Calculated properties

When the (V_Ga–V_N) defect complex in wurtzite GaN (charge -1, spin 1/2, about C1 symmetry, nucleus: Ga with 4 N at 1.92 to 1.96 Å, 1.92 Å from the atom with the most spin, the lower in isotropic coupling's size of 2 such) is calculated with r2SCAN on HSE06 geometries, the ⁶⁹Ga nuclear quadrupole coupling eQV_zz/h is 13.5 MHz and the spin-up minus spin-down electron count in the atom's Voronoi cell is -0.007 electrons.
We ran harmonic transition-state theory on rev-vdW-DF2 on the reaction Ru(chd)(CO)* → Ru(chd)* + CO* on Ru(0001) (chd: 1,3-cyclohexadiene) (remark: this method missed its lab check on barriers) and found that its log10 of the rate constant of the forward reaction in s⁻¹ at 200 °C is 7.9, its log10 of the rate constant of the forward reaction in s⁻¹ at 300 °C is 9.0, its log10 of the rate constant of the forward reaction in s⁻¹ at 400 °C is 9.7 and its log10 k_b (s⁻¹ per site, unit coverages) at 300 °C is 8.6.
When wurtzite-type Al0.75Sc0.25N substituted with zinc on 6.25% of the cation sites and compensating nitrogen vacancies on 2.08% of the nitrogen sites (σ = 0, single SQS configuration, Al33Sc12Zn3N47) is calculated with DFT (r2SCAN), the longitudinal acoustic velocity along c (open circuit) is 8.98 km/s.
We ran B2GP-PLYP-D3(BJ)//ωB97X-D3(BJ) on the gas-phase dissociative ionization e⁻ + AlH2(OMe) → AlH2 + OCH3⁺ (rearranged) + 2 e⁻ (remark: not checked against measurements) and found that its thermochemical onset at 0 K is 12.14 eV.
When the reaction O-H* + SiH4 → O-SiH3* + H2 on amorphous Si2N2O slab bearing NH2 (1.7 nm⁻²), OH (3.4 nm⁻²) and NH (3.4 nm⁻²) (1.18 nm² periodic slab model) is calculated with HSE06-D3(BJ)//r2SCAN+rVV10 (remark: r2SCAN+rVV10 missed its lab check on barriers; its edge-sharing tetrahedra may be unusually reactive; one patch of a glass that a learned potential made; the slab has a lower form), the barrier height measured from the adsorbed state is 1.38 eV and the ΔE_TS (vs. separated reactants) is 1.03 eV.
When a pair of neutral H and Hg atoms in vacuum (lowest potential curve found, separated-atom asymptote set to zero) is calculated with scalar-relativistic PBE0 (remark: not checked against measurements), the potential energy of interaction with the atoms 0.7 Å apart is 45.22 eV, the potential energy of interaction with the atoms 0.8 Å apart is 26.84 eV, the potential energy of interaction with the atoms 0.9 Å apart is 16.03 eV, the potential energy of interaction with the atoms 1 Å apart is 9.458 eV, the potential energy of interaction with the atoms 1.1 Å apart is 5.387 eV and the potential energy of interaction with the atoms 1.2 Å apart is 2.860 eV.
We ran ωB97X-D3(BJ) on gaseous SnH3(OSiMe3) (name: trihydrido(trimethylsiloxo)tin) and found that its ZPE is 3.720 eV.
When a C atom (bonded to H, N and 2 C; one of 2 alike) of gaseous di-sec-butylamine (HNsBu2) (isolated-molecule calculation) is calculated with r2SCAN on r2SCAN+rVV10 geometries, the ground-state Bader charge of C is 0.39 e and the Q_Bader of C (final state, incl. core-hole charge) is -0.72 e.
We ran ωB97M-V/SMD//B3LYP-D4 with no outer waters on [Bi(C6H5N3)(H2O)8]³⁺(aq) (tricapped trigonal prismatic, singlet, ligand bound by 1 ring N, protonated at ring N; ligand, in any protonation state: benzotriazole) and found that its HOMO level is -9.385 eV, its energy of the lowest unoccupied molecular orbital (which may be diffuse) is 0.084 eV, its continuum solvation energy is -1622.3 kJ/mol and its electric dipole moment μ (centre-of-mass origin) is 7.41 D.
When CH3I adsorbed on Si-terminated C49-TiSi2(021) (axes a < c < b) is calculated with optB88-vdW//rev-vdW-DF2 (remark: the same calculation in rev-vdW-DF2 missed its lab check on binding energies), the harmonic Gibbs free energy of adsorption at 10 Pa and 200 °C is 0.57 eV, the harmonic Gibbs free energy of adsorption at 10 Pa and 300 °C is 0.79 eV and the harmonic Gibbs free energy of adsorption at 10 Pa and 400 °C is 1.01 eV.
When a Fe_i center in diamond cubic Si (charge 0, spin 1, about Td symmetry, nucleus: Si with 4 Si at 2.35 to 2.36 Å, 4.72 Å from the atom with the most spin, mean of 4 alike) is calculated with DD-PBE0 on HSE06 geometries, the spin-up minus spin-down electron count in the atom's Voronoi cell is -0.005 electrons.
When interstitial O next to interstitial O in beta-Si3N4 (P63/m) (charge 0, C1 symmetry) is calculated with DFT (r2SCAN) (remark: further local modes may be missing), the length of the 2nd shortest O–Si bond at the defect center is 1.603 angstrom, the shortest O–Si bond length at the defect is 1.579 angstrom, the N–N bond length at the defect is 1.244 angstrom and the total spin magnetic moment is 0 Bohr magnetons.